Computed values

| formula | theory | remark | energy of reaction with all species adsorbed separately [eV] |
|---|---|---|---|
| the reaction Si2H6* → 2 SiH3* on Si-terminated C49-TiSi2(021) (axes a < c < b) | optB88-vdW//rev-vdW-DF2 | not checked against measurements | -1.55 |
| the reaction CH3C* → CH3* + C* on Al-terminated θ-CuAl2(001) | optB88-vdW//rev-vdW-DF2 | not checked against measurements | 0.55 |